Q: What does r²SCAN ΔSCF on r²SCAN+rVV10 geometries give for an N atom (in C4H12NSi; bonded to 2 C and Si, and to Hf of the surface) of the adsorbed product of the step O-H* + SiH2(NEt2)2 → O-SiH2(NEt2)* + HNEt2 on hydroxylated (-111) surface of monoclinic HfO<sub>2</sub> with 2.3 terminal and 2.3 bridging OH groups per nm² (0.76 nm⁻² coverage) (remark: its lab check passed, but had no case like this; the product may have lower forms)?
A: The core-level N 1s binding energy (from the vacuum level of the adsorbate-free surface, calibrated to one measured line) is 403.75 eV.

Q: What does r²SCAN ΔSCF on r²SCAN+rVV10 geometries give for an N atom (bonded to 2 C and Ti) of intact adsorbed Ti(NMe2)4 on β-Si<sub>3</sub>N<sub>4</sub> (0001) surface without adsorbates (0.67 nm⁻² coverage) (remark: its lab check passed, but had no case like this; the surface is metastable, as it has a lower form; at best metastable, as a reacted form is lower; less sure, as electrons probably drifted into a level that the hole pulls down)?
A: The core-level N 1s binding energy (from the vacuum level of the adsorbate-free surface, calibrated to one measured line) is 404.90 eV, the core-level N 1s binding-energy shift (relative to the substrate's own line) is 2.26 eV and the final-state (screening) part of the N 1s shift (relative to the substrate's own line) is -0.21 eV.